Computed values

Compound; Symmetry; Functional; Remark; Formation enthalpy [eV per atom]
AuCoFe₃Ti; R3m, #160; TM; doubtful: it includes the strain energy of another functional's geometry; -0.13
NbO₄Y; C2/m, #12; r²SCAN; -; -3.41